Computed values

compound; system; functional; remark; carbon-iodine distance in the activated complex (bond being broken) [Å]; rigid-slab imaginary frequency at the first-order saddle point, given as a positive number [1/cm]; net Bader charge of the adsorbate at the transition state [e]; ZPE correction to Ea,fwd [eV]
loss of one I atom from adsorbed CH3I to the Co/Si-terminated CoSi2(110) surface, leaving CH3* and I*; -; rev-vdW-DF2; -; 2.67; 386; -0.13; -0.05
CH3CH2I* → C2H5* + I* on acac-precovered Mo(110) (2.3 acac/nm²); 1.75 nm² cell, acac: acetylacetonate; rev-vdW-DF2; the layer has a lower arrangement that the search missed; 2.84; 306; -0.43; -0.08
dissociation of adsorbed CH3CH2I into C2H5* and I* on Ru(0001) bearing 1.3 1,5-cyclooctadiene per nm²; 1.59 nm² cell, cod: 1,5-cyclooctadiene; rev-vdW-DF2; further bonds break past the saddle; 2.77; 83; -0.16; -0.09